Calculated properties

formula & case & method & shortest central atom–ligand distance d(Ge–Cl) [angstrom] & longest Ge(center)–Cl(ligand) distance [angstrom] & r(Ge-O) [angstrom] & r(Ge-N) [angstrom] & minimum bond angle θ(Cl–Ge–Cl) [°] & largest angle subtended at Ge by two Cl atoms [°] \\
\hline
gaseous GeCl3(dmae) & name: trichloro(2-dimethylaminoethoxy)germane & ωB97X-D3(BJ) & 2.155 & 2.168 & 1.778 & 2.283 & 96 & 112 \\